DFT results

compound	space group	functional	result
Mn2Ti3AlS8	R-3m, #166	PBEsol+DMFT	largest lasting moment of a d shell in the paramagnet 4.715 μB; largest instantaneous moment of a d shell 4.747 μB
RuPt	Pmma, #51	PBEsol+DMFT	largest lasting moment of a d shell in the paramagnet 0.302 μB; largest instantaneous moment of a d shell 1.631 μB; mass enhancement of the quasiparticles 1.213